Computed values

1. aqueous conversion of [Zr(O2)(OH)3(H2O)]⁻ (trigonal prismatic, singlet, ligand bound by 2 O) to [Zr(O2)(OH)3(H2O)2]⁻ (pentagonal bipyramidal, singlet, ligand bound by 2 O), balanced by liquid water; ligand, in any protonation state: peroxide: ωB97M-V/SMD//B3LYP-D4 with 12 explicit outer waters and a learned potential's vibrations (remark: not checked against measurements; unsure by about 10 kJ/mol) standard ΔG at 25 °C 9.0 kJ mol⁻¹
2. the aqueous conversion of [Y(HPO4)(H2O)8]⁺ (capped square antiprismatic, singlet, ligand bound by 1 phosphoryl O, protonated at phosphoryl O) to [Y(HPO4)(H2O)7]⁺ (square antiprismatic, singlet, ligand bound by 1 phosphoryl O, protonated at phosphoryl O), balanced by liquid water; ligand, in any protonation state: phosphate: r2SCAN-D4/SMD//B3LYP-D4 with no outer waters (remark: not checked against measurements) standard ΔG at 25 °C -6.0 kJ mol⁻¹